SrTeF6 (C2/m, #12) by r2SCAN meta-GGA → electron density of states mass 3.8 m_e, effective density of conduction states at 300 K 1.8e+20 per cm³, distance to the next conduction band 0.33 eV, hole mass 2.1 m_e, hole density of states mass 3.4 m_e, effective density of valence states at 300 K 1.6e+20 per cm³
Mn3Cr2Ge3O12 (Ia-3d, #230) by r2SCAN+U → electron density of states mass 0.23 m_e, effective density of conduction states at 300 K 2.7e+18 per cm³, distance to the next conduction band of its spin 0.43 eV, distance to the conduction bottom of the other spin 0.21 eV, hole mass 2.2 m_e, hole density of states mass 2.8 m_e
KSi (I41/acd, #142) by r2SCAN meta-GGA → electron density of states mass 0.98 m_e, effective density of conduction states at 300 K 2.4e+19 per cm³, distance to the next conduction band 0.00 eV, hole mass 1.4 m_e, hole density of states mass 1.1 m_e, effective density of valence states at 300 K 3e+19 per cm³
CdSbAsO6 (P-31c, #163) by r2SCAN meta-GGA → electron density of states mass 0.27 m_e, effective density of conduction states at 300 K 3.6e+18 per cm³, distance to the next conduction band 1.73 eV, hole mass 6.7 m_e, hole density of states mass 21 m_e, effective density of valence states at 300 K 2.5e+21 per cm³
ordered In0.5Al0.5N (Pna21, #33) by r2SCAN meta-GGA → electron density of states mass 0.22 m_e, effective density of conduction states at 300 K 2.6e+18 per cm³, distance to the next conduction band 2.51 eV, hole mass 2.1 m_e, hole density of states mass 3.0 m_e, effective density of valence states at 300 K 1.3e+20 per cm³
Na3LiNp2S6 (C2/m, #12) by r2SCAN meta-GGA → electron density of states mass 11 m_e, effective density of conduction states at 300 K 9.2e+20 per cm³, distance to the next conduction band of its spin 0.02 eV, hole mass 13 m_e, hole density of states mass 13 m_e, effective density of valence states at 300 K 1.1e+21 per cm³
Mg2SiO4 (Cmc21, #36) by r2SCAN meta-GGA → electron density of states mass 0.39 m_e, effective density of conduction states at 300 K 6.1e+18 per cm³, distance to the next conduction band 1.63 eV, hole mass 2.1 m_e, hole density of states mass 5.9 m_e, effective density of valence states at 300 K 3.6e+20 per cm³
C10H10Br2Cl4N2O2U (C2/m, #12) by r2SCAN+rVV10 → electron density of states mass 30 m_e, effective density of conduction states at 300 K 4.2e+21 per cm³, distance to the next conduction band 0.14 eV, hole mass 26 m_e, hole density of states mass 11 m_e, effective density of valence states at 300 K 8.6e+20 per cm³
ZnMnPa2O8 (C2, #5) by r2SCAN meta-GGA → electron density of states mass 7.0 m_e, effective density of conduction states at 300 K 4.6e+20 per cm³, distance to the next conduction band of its spin 0.09 eV, hole mass 5.0 m_e, hole density of states mass 5.1 m_e, effective density of valence states at 300 K 2.9e+20 per cm³
AcRh(BO3)2 (R-3) by r2SCAN meta-GGA → electron density of states mass 4.5 m_e, effective density of conduction states at 300 K 2.4e+20 per cm³, distance to the next conduction band 0.49 eV, hole mass 2.8 m_e, hole density of states mass 6.6 m_e, effective density of valence states at 300 K 4.3e+20 per cm³
hydrodresserite (BaAl2(CO3)2(OH)4·3H2O) by r2SCAN+rVV10 → electron density of states mass 0.70 m_e, effective density of conduction states at 300 K 1.5e+19 per cm³, distance to the next conduction band 0.54 eV, hole mass 10 m_e, hole density of states mass 9.2 m_e, effective density of valence states at 300 K 7e+20 per cm³
Cs2Hg2GeBr4 (I4/mmm, #139) by r2SCAN+rVV10 → electron density of states mass 0.61 m_e, effective density of conduction states at 300 K 1.2e+19 per cm³, distance to the next conduction band 2.69 eV, hole mass 0.24 m_e, hole density of states mass 0.45 m_e, effective density of valence states at 300 K 7.6e+18 per cm³
EuNiF5 (C2/c) by r2SCAN+U → electron density of states mass 20 m_e, effective density of conduction states at 300 K 2.2e+21 per cm³, distance to the next conduction band of its spin 0.00 eV, hole mass 15 m_e, hole density of states mass 14 m_e, effective density of valence states at 300 K 1.2e+21 per cm³
Mn3S4 (P-1) by r2SCAN meta-GGA → electron density of states mass 1.2 m_e, effective density of conduction states at 300 K 3.1e+19 per cm³, distance to the next conduction band of its spin 0.60 eV, hole mass 1.1 m_e, hole density of states mass 2.2 m_e, effective density of valence states at 300 K 8e+19 per cm³
Na3RuO5 (P3121, #152) by r2SCAN meta-GGA → electron density of states mass 21 m_e, effective density of conduction states at 300 K 2.5e+21 per cm³, distance to the next conduction band of its spin 0.00 eV, hole mass 28 m_e, hole density of states mass 15 m_e, effective density of valence states at 300 K 1.5e+21 per cm³
KAgClF (P63mc, #186) by r2SCAN+rVV10 → electron density of states mass 0.43 m_e, effective density of conduction states at 300 K 7.1e+18 per cm³, distance to the next conduction band 0.78 eV, hole mass 1.7 m_e, hole density of states mass 4.4 m_e, effective density of valence states at 300 K 2.3e+20 per cm³